Simulation summary

When a 6-layer stack of MoS2 in AbA BcB AbA CaC AbA BcB stacking (sites lettered from the bottom, anions in capitals) is calculated with rev-vdW-DF2 (remark: not checked against measurements; this method probably binds layers somewhat too strongly), the interlayer binding energy (per interface) is 22.66 meV/Å².